First-principles data

According to DFT-r2SCAN, the (001) surface of LaAlGe2 (Cmcm) (11.8 Å film) has a surface energy per unit area of 0.5 J/m^2.

According to optPBE-vdW, a (110)-oriented W3Ta4Ti4 surface (C2/m) (film thickness 8.9 Å) (remark: doubtful: it includes the strain energy of another functional's geometry) has a surface energy per unit area of 2.6 J/m^2.

At the DFT-PBEsol level, the (001) surface of Fe8Al2Si (C2/m) (5.3 Å film) shows a surface energy per unit area of 2.7 J/m^2.

According to DFT-PBEsol, the (100) surface of avogadrite (KBF4) (Pnma) (13.0 Å film) has a surface energy per unit area of 0.2 J/m^2.

According to PET-OMAD-S (machine-learned potential), a (100)-oriented Al4RhRu3 surface (I4/mmm) (film thickness 8.4 Å) has a surface energy per unit area of 2.4 J/m^2.

At the DFT-r2SCAN level, a (100)-oriented BiCuBaAs surface (P4/nmm) (film thickness 6.5 Å) (remark: doubtful: it includes the strain energy of another functional's geometry) shows a surface energy per unit area of 0.7 J/m^2.

At the r2SCAN+SOC level, the (110) surface of MgTiIrAl (F-43m) (17.5 Å film) shows a surface energy per unit area of 1.9 J/m^2.

According to SevenNet-l3i5 (machine-learned potential), a (101)-oriented TcRb2Cl2Br4 surface (I4/mmm) (film thickness 5.8 Å) has a surface energy per unit area of 0.0 J/m^2.